## polar o-phase of ZrO2 (Pca2₁), (011) film at +3% biaxial strain, single domain, axis 1 the long one and 3 along the polarization as counted from fluorite
r2SCAN+rVV10 results
remark: not checked against measurements
piezoelectric constant e33: -2.14 C/m2
piezoelectric constant e31: -3.93 C/m2
piezoelectric constant e32: -2.66 C/m2
piezoelectric constant e15: -0.68 C/m2
piezoelectric constant e24: 0.64 C/m2

## neutral F atom interacting with a neutral Fe atom in vacuum, lowest electronic state found, spin-unrestricted
scalar-relativistic r2SCAN results
S² expectation value at an internuclear distance of 0.9 Å: 3.75
S² expectation value at an internuclear distance of 1 Å: 3.75
S² expectation value at an internuclear distance of 1.1 Å: 3.76
S² expectation value at an internuclear distance of 1.2 Å: 3.77
S² expectation value at an internuclear distance of 1.3 Å: 3.80
S² expectation value at an internuclear distance of 1.4 Å: 3.90

## reaction RuO(EtCp)* → RuO* + (EtCp)* on Ru(10-15)
rev-vdW-DF2 results
remark: this method missed its lab check; the barrier may be too low, as DFT didn't follow the whole path
activation energy from the adsorbed reactant: 0.33 eV

## neutral Ne atom interacting with a neutral Ni atom in vacuum, lowest electronic state found, spin-unrestricted
scalar-relativistic r2SCAN results
number of unpaired electrons (nα − nβ) at r = 1.8 Å: 2
number of unpaired electrons (nα − nβ) at r = 2 Å: 2
number of unpaired electrons (nα − nβ) at r = 2.2 Å: 2
number of unpaired electrons (nα − nβ) at r = 2.4 Å: 2
number of unpaired electrons (nα − nβ) at r = 2.6 Å: 2

## neutral Sc atom interacting with a neutral Pt atom in vacuum, lowest electronic state found, relative to the separate atoms
scalar-relativistic MP2 results
remark: not checked against measurements; lacks spin-orbit coupling, which matters here
two-body interaction energy at 1 Å separation: 141.9 eV
two-body interaction energy at 1.1 Å separation: 85.96 eV
two-body interaction energy at 1.2 Å separation: 51.22 eV
two-body interaction energy at 1.3 Å separation: 29.42 eV
two-body interaction energy at 2 Å separation: -5.600 eV

## O vacancy occupied by a single H atom in a-InGaZnO4, mean over sites
HSE06 (relaxed in HSE06) results
remark: a learned potential made the glass; not checked against measurements
reaction energy per H for filling the vacancy from H2 gas (negative = favorable), charge state 0 when empty and +1 when filled, Fermi level at the CBM: -0.47 eV
reaction energy per H for filling the vacancy from H2 gas (negative = favorable), charge state +2 when empty and +1 when filled, Fermi level at the CBM: -0.51 eV

## dissociative ionization of gas-phase InBrI by electron impact to give InBr⁺ + I + 2e⁻
B2GP-PLYP-D3(BJ)//ωB97X-D3(BJ) results
remark: not checked against measurements
thermodynamic threshold (T = 0 K): 10.13 eV

## non-crystalline In–Ga–Zn oxide with [In]:[Ga]:[Zn] = 3:1:1, Ga atom (bonded to 5 O; 3.82 Å from the defect) at an O vacancy holding two H (charge 0; as two H on metals; the missing O was bonded to 3 In; nearest metals In at 2.0 Å, In at 2.2 Å, In at 2.5 Å, Zn at 2.6 Å and In at 3.6 Å)
r2SCAN results
remark: not checked against measurements; a learned potential made the glass; with the core hole its sign may differ
initial-state gallium 1s core-electron binding energy minus its mean value in the film without defects: -0.23 eV
initial-state Ga 1s core-level binding energy shift relative to the same atom in the defect-free structure: 0.01 eV

## bare Cu(111), ordered monolayer of the sulfonic acid C6H6O3S (R-SO3H → RSO3* + ½ H2, R = phenyl), 5.21 molecules per nm², 2 per cell
BEEF-vdW on rev-vdW-DF2 geometries results
remark: this kind of calculation missed its lab check; such changes were mostly too negative
WF shift vs. uncoated substrate: -1.71 eV

## a single Cu adatom on Ta(110) with Zr in a quarter of its top layer
transition-state theory on r2SCAN+rVV10 results
remark: not checked against measurements; the slab's magnetism may be an artefact; the added element's arrangement is assumed
adatom hop rate per path along the easy diffusion direction at 25 °C: 3.9 s⁻¹
adatom hop rate per path along the easy diffusion direction at 100 °C: 930 s⁻¹
adatom hop rate per path along the easy diffusion direction at 250 °C: 470000 s⁻¹
adatom hop rate per path along the easy diffusion direction at 400 °C: 1.5e+07 s⁻¹

## gas-phase dissociation i-C3F7OCH3⁻ (in loosely held pieces) → CH3OC(CF3)2⁻ + F, parent molecule: heptafluoroisopropyl methyl ether
ωB97M-V//ωB97X-D3(BJ) results
remark: not checked against measurements
0 K dissociation energy: 3.18 eV

## bare Mo(110), reaction [C6H5N]H* + MoOF4 → [C6H5N]MoOF3* + HF at a full inhibitor layer of aniline (bound by aniline → C6H6N* + ½ H2; 2.6 per nm²), 1.54 nm² cell, gas at 10 Pa
transition-state theory on optB88-vdW//r2SCAN+rVV10 results
remark: not checked against measurements; each molecule is taken to wait as the bound ion; its electronic state is in doubt; the adsorbed precursor is ionized, so this holds only at about one per cell; with estimated vibrations
log10 of the net turnover frequency in s⁻¹ at 250 °C, neglecting competing reactions: -6.7
log10 of the net turnover frequency in s⁻¹ at 400 °C, neglecting competing reactions: -3.0
log10 of the net turnover frequency in s⁻¹ at 550 °C, neglecting competing reactions: -2.3

## Mo_Al in CoAl(110) (top surface layer, Al/Co-terminated)
RPBE on rescaled rev-vdW-DF2 geometries results
remark: the same calculation in rev-vdW-DF2 missed its lab check on pure metals
formation energy of substitutional Mo on the Al site (referenced to the elemental solids): 1.45 eV
energy of the impurity at this site relative to the same kind of site 4.1 Å deep (negative means more stable here): -0.18 eV

## freestanding rutile-type TiO2 (P42/mnm) nanosheet with (101) faces and a thickness of 6 cation layers, 2×1 cell, with 1 × (O replaced by 2 F) on each face per 50 Å² cell
r2SCAN on r2SCAN+rVV10 geometries results
remark: not checked against measurements; these methods wrongly put other TiO2 phases below rutile
energy relative to the bulk rutile (P42/mnm) phase and free HF and H2O at 0 K: 144.9 meV per cation

## second transition state of water attack on the AlSb model cluster Al(OH)2(H2O)-SbH2 in aqueous solution (Al–Sb cleavage pathway), 3 further explicit waters, in pure water, hydrolysis; at this point: H transfer
ωB97M-V/SMD//B3LYP-D4 results
IAO charge on the central Al atom: 1.58 e
IAO atomic charge on the departing Sb atom: -0.22 e

## the gas-phase dissociation PO(OMe)2 → PO(OMe) + OCH3
B2GP-PLYP-D3(BJ)//ωB97X-D3(BJ) results
remark: not checked against measurements
dissociation energy at 0 K: 1.87 eV

## the gas-phase dissociative electron attachment e⁻ + VO2(OH) → VO2⁻ + OH
r2SCAN-D4//ωB97X-D3(BJ) results
remark: not checked against measurements
thermodynamic threshold (T = 0 K): 2.75 eV

## ordered Sc0.125Al0.875N (space group No. 8), Co interstitial, an ordered alloy
r2SCAN with HSE06 band edges results
remark: a lower state may be missing; less sure for a partly filled d or f shell; an unsure finite-size correction; the host's gap may be too narrow
transition level ε(+3/+2) measured from the VBM: 1.34 eV
transition level ε(+3/+2) measured down from the CBM: 4.01 eV

## gas-phase dissociative ionization e⁻ + HfCp2Me2 → HfCpMe2⁺ + Cp + 2 e⁻
B2GP-PLYP-D3(BJ)//ωB97X-D3(BJ) results
remark: not checked against measurements
thermodynamic threshold (T = 0 K): 10.61 eV

## the gas-phase dissociative ionization e⁻ + SiH3OO → O2⁺ + SiH3 + 2 e⁻, parent molecule: silylperoxyl radical
r2SCAN-D4//ωB97X-D3(BJ) results
remark: not checked against measurements
thermodynamic threshold (T = 0 K): 14.27 eV

## single-atom Br adsorbate on the Si termination of tetragonal MoSi2(112)
rev-vdW-DF2 results
nearest surface Si distance from adsorbate Br: 2.28 angstrom

## Si(111) covered by 1 ML H (one per top Si atom), etch step (*Si)GeH2F → *SiH + GeHF(g) (GeHF leaving), 1.15 nm² cell
RPBE//r2SCAN+rVV10 results
remark: r2SCAN+rVV10 missed its lab check on barriers; a higher saddle may lie on the way; other bonds change too; the products lie above the transition state; the saddle covers only a later part of the step
kinetic barrier: 1.02 eV
effective activation energy Ea,eff (largest uphill climb from any state to a later one, desorption included): 1.02 eV

## O-site Cl in amorphous In-Zn mixed oxide ([In]:[Zn] = 1:5), at an O site originally bonded to Zn at 1.96 Å, Zn at 1.98 Å, Zn at 2.00 Å, In at 2.23 Å
HSE06 (relaxed in HSE06) results
remark: a learned potential made the glass; not checked against measurements; one site in one model
energy change on filling the oxygen vacancy from ½Cl2 (charge 0 before and +1 after, Fermi level at the conduction band edge, negative if favourable): -2.07 eV
energy change on filling the oxygen vacancy from ½Cl2 (charge +2 before and +1 after, Fermi level at the conduction band edge, negative if favourable): -2.29 eV

## amorphous SiO2 bearing 4.1 OH groups per square nanometer, intact adsorbed SiH2(NHtBu)2, coverage 0.69 per nm²
r2SCAN on r2SCAN+rVV10 geometries results
remark: one small patch, and a learned potential made the glass; the surface is metastable, as it has a lower form
E_vac(with adsorbate) − E_vac(without adsorbate): -0.14 eV

## a-Si3N4 with 4.3 NH2/nm² and 4.3 NH/nm², reaction RuO4 → RuO4* (in which the surface's Si-N bond parts) at a full inhibitor layer of acetic acid (bound by AcOH + NH2* → C2H3O2* + NH3; 4.3 per nm²), 1.16 nm² cell, gas at 10 Pa
transition-state theory on HSE06-D3(BJ)//r2SCAN+rVV10 results
remark: not checked against measurements; from a constrained structure, not a true saddle; its edge-sharing tetrahedra may be unusually reactive; its electronic state is in doubt; one patch of a glass that a learned potential made; the slab has a lower form; with estimated vibrations
log k (base 10, k in s⁻¹) for the surface reaction from the adsorbed state at 250 °C: -24.3

## SiBrI3 on Si-terminated NbSi2(10-12)
rev-vdW-DF2 results
remark: this method missed its lab check on binding energies
free energy of adsorption with harmonic vibrational contributions at 200 °C and 10 Pa: 0.45 eV
free energy of adsorption with harmonic vibrational contributions at 300 °C and 10 Pa: 0.71 eV
free energy of adsorption with harmonic vibrational contributions at 400 °C and 10 Pa: 0.97 eV

## F⁻-induced Si–O bond scission in the SiO2 model cluster SiF3-OSi(OH)3 in water, 3 further explicit waters, etchant at 1 mol/L, an alternative to the lowest path found, associative path
r2SCAN-D4/SMD//B3LYP-D4 results
remark: this method missed its lab check; rough, as a constrained structure stands in for a saddle
largest free energy barrier at 25 °C measured from the reactants or any preceding minimum: 45.6 kJ mol⁻¹

## hydroxylated α-Al2O3(0001), with 15.3 bridging OH per nm², Cl atom (bonded to Hf; accepting an H bond from O; one of 4 alike) of intact adsorbed HfCl4, coverage 0.73 per nm²
PBEsol ΔSCF on r2SCAN+rVV10 geometries results
remark: not checked against measurements
Cl 2p3/2 BE shift (reference: Cl attached to Hf in HfCl4 vapor): -3.94 eV

## W native oxide, modeled as a-WO3 with 4.1 OH/nm², reaction O-H* + Ru(tmm)(CO)3 → O-Ru(CO)3(tmm·H)* (Ru(tmm)(CO)3 = tricarbonyl(trimethylenemethane)ruthenium), 1.46 nm² cell, gas at 10 Pa
transition-state theory on ωB97M-V//r2SCAN+rVV10 results
remark: r2SCAN+rVV10 missed its lab check on sticking probabilities; one patch of a glass that a learned potential made; the product can fall back, so it assumes a further step that takes 1 s
log10 of the net turnover frequency in s⁻¹ at 150 °C, neglecting competing reactions: -2.5
log10 of the net turnover frequency in s⁻¹ at 250 °C, neglecting competing reactions: -3.3
log10 of the net turnover frequency in s⁻¹ at 350 °C, neglecting competing reactions: -4.9
log10 of the net turnover frequency in s⁻¹ at 450 °C, neglecting competing reactions: -6.2

## short-circuited metal-ferroelectric-metal capacitor of P4mm PbTiO3(001) with MoO2-terminated SrMoO3(001) as the metal, 17 cation planes thick, ending in PbO, cubic perovskite SrMoO3 strained to fit the film, abrupt single-domain model, at the interface that the polarization points toward
r2SCAN+rVV10 results
remark: not checked against measurements
interfacial separation (outermost film cations to first electrode plane): 2.11 angstrom
buckling Δz of the first electrode plane: 0.01 angstrom
net Bader charge on the half of the electrode adjacent to the interface: -0.73 e/nm²
mean Bader charge on the outermost oxygen atoms of the film: -1.23 e
maximum O–cation rumpling at the film's termination (positive for O outward): 0.01 angstrom

## Ni3Si (space group Pm-3m), interstitial Ni, Ni-Ni dumbbell on Ni's site, oriented about ⟨100⟩
r2SCAN results
point-defect relaxation volume from a 128-site supercell calculation: 18.9 Å3
Bader net charge of the nickel interstitial: -0.74 e
magnetic moment of the interstitial Ni atom: 0.21 μB

## the product complex of the gas-phase protolysis MoOF4 + HCl → MoOClF3 + HF, singlet
ωB97X-D3(BJ) results
H–F separation for the bond created by the reaction: 0.94 angstrom
bond order (Mayer) of the H–F bond formed on going from reactants to products: 0.92